tetragonal BSi2P in No. 122, (110) surface plane, 15.8 Å film by HSE06 → E_vac − E_VBM 4.97 eV